Simulation summary

Q: What does SevenNet-l3i5+D3(BJ) (machine-learned potential) give for BeZn2F6 (C222) (remark: doubtful: the cell and its end members may not have kept one structure)?
A: The enthalpy of mixing ΔH_mix from the P6222 end members BeF2 and ZnF2 is -1.940 meV/atom.